Calculated properties

the reaction cyclo[CH2CH2CH2CH2CH2CH]* → cyclo[CH2CH2CH2CH2CHCH]* + H* on Ru(10-15) / optB88-vdW//rev-vdW-DF2 (remark: the same calculation in rev-vdW-DF2 missed its lab check) / activation barrier from the adsorbed reactant 0.14 eV
scission of surface-bound Mo(PF<sub>2</sub>)<sub>2</sub>(PF<sub>3</sub>) into surface-bound Mo(PF<sub>2</sub>)(PF<sub>3</sub>) and PF<sub>2</sub> on Mo(110) / r2SCAN+rVV10//rev-vdW-DF2 (remark: the same calculation in rev-vdW-DF2 missed its lab check; a ligand is bound by another atom than usual; further bonds break past the saddle) / activation barrier from the adsorbed reactant 0.68 eV
CH<sub>3</sub>OH* → CH<sub>3</sub>* + OH* on CO/Rh(111) (CO precoverage = 6.0 nm⁻²), lateral cell area: 1.01 nm² / r2SCAN+rVV10//rev-vdW-DF2 (remark: the same calculation in rev-vdW-DF2 missed its lab check on clean surfaces' barriers; the slab's lower magnetic state isn't used) / activation barrier from the adsorbed reactant 1.72 eV / reverse activation barrier from the separately adsorbed products 1.65 eV / energy of the transition state relative to the gas-phase reactant 0.42 eV / energy of the transition state less that on the clean surface, both relative to the gas -0.68 eV